Simulation summary

## AlIn5Sb6 (space group P3m1)
HSE results
V/N: 34.1 Å3/atom

## Al3B3As4Sb2 (space group P3m1)
r²SCAN results
V/N: 20.0 Å3/atom

## LaPt3Ga4 (space group P4/mmm)
r²SCAN results
V/N: 18.9 Å3/atom

## Zr2SSeTe2 (space group P3m1)
HSE06+D3(BJ) results
V/N: 25.3 Å3/atom